First-principles data

When a C atom (in C8H21N2Sn; bonded to 3 C and Sn) of the adsorbed product of the step O-H* + Sn(tBu)(NMe2)3 → O-Sn(tBu)(NMe2)2* + HNMe2 on (101)-oriented α-cristobalite SiO2 with a single-silanol surface concentration of 4.9 × 10¹⁴ cm⁻² (surface coverage 0.61 nm⁻²) is calculated with PBEsol ΔSCF on r2SCAN+rVV10 geometries (remark: its lab check passed, but had no case like this; the product may have lower forms), the BE(C 1s) relative to E_vac of the surface prior to adsorption (single-line experimental calibration) is 290.89 eV.
When a C atom (bonded to N and 3 C) of intact adsorbed tBuNH2 on amorphous HfO2 with 6.7 OH per nm² (coverage 0.84 per nm²) is calculated with HSE06 ΔSCF on r2SCAN+rVV10 geometries (remark: its lab check passed, but had no case like this; one small patch, and a learned potential made the glass), the BE(C 1s) relative to E_vac of the surface prior to adsorption (single-line experimental calibration) is 291.11 eV.